Computed values

the reaction Ti(CH3CH(CH3)O)2* → Ti(CH3CH(CH3)O)* + CH3CH(CH3)O* on Si-terminated C54-TiSi2(111) was studied in rev-vdW-DF2, where its Ti-O separation at the saddle point for the dissociating bond equals 2.62 Å, its transition-state imaginary-mode wavenumber with immobile slab atoms, sign dropped equals 47 cm⁻¹, its net atomic Bader charges summed over the adsorbate in the transition state equals 0.10 e and its ΔZPE‡ (forward) equals -0.02 eV.